{"formula": "SrZrPb2O7", "sg": "C2", "xc": "AM05", "remark": "doubtful", "orientationally averaged electronic relative permittivity ε_r,∞": 6.216, "static refractive index n(0) averaged over directions": 2.493}